Within DFT-LDA, Al2PBi (R-3m) (under -1.2% of biaxial strain in the (0001) plane) is found to have a DOS within ~0.4 eV of E_F of 0.384 states/eV per atom. phi-AgIn2 (I4/mcm) was studied in PW91 (remark: doubtful: it includes the strain energy of another functional's geometry), where its ΔH_f equals -0.02 eV/atom.